DFT results

When PdNiSi (#216) is calculated with revPBE, the computed E_gap is 0.00 eV.